{"formula": "dehydrogenation of the ethyl ligand, Ru(C2H5)Cp(CO)2* → Ru(C2H4)Cp(CO)2* + H*, on Ru(0001) bearing 7.5 CO per nm²", "case": "periodic surface cell of 1.59 square nanometres", "xc": "harmonic transition-state theory on RPBE//rev-vdW-DF2", "remark": "may be too fast, as any rise to the separated fragments isn't counted", "log10(reaction probability per collision from the gas) at 300 °C, site blocking by the layer ignored": -31.6}
{"formula": "the reaction HCOOH* → HCO* + OH* on Mo(110) precovered with 1.7 (CH3)3CN per nm²", "case": "1.75 nm² cell", "xc": "harmonic transition-state theory on rev-vdW-DF2", "remark": "this method missed its lab check on clean surfaces' barriers; any barrier to entering the layer is left out", "log10(reaction probability per collision from the gas) at 300 °C, site blocking by the layer ignored": 0.0}